DFT results

Ca$_{10}$InHg$_5$ (space group No. 8), pair in the middle configuration; r²SCAN+SOC (remark: doubtful: it includes the strain energy of another functional's geometry); pair association energy (negative favors association): -0.015 eV
Cr$_7$Co (space group No. 123), pair in the middle configuration; MEAM (force field); pair association energy (negative favors association): 0.073 eV
Ir$_8$SiO$_{15}$ (space group No. 1), pair in the middle configuration; SG4 (remark: doubtful: it includes the strain energy of another functional's geometry); pair association energy (negative favors association): -0.575 eV
Y25Sb5Se18Cl2 (space group P1), middle pair; PBEsol (remark: doubtful: the reference from which the result counts may be unsound); pair association energy (negative favors association): -0.081 eV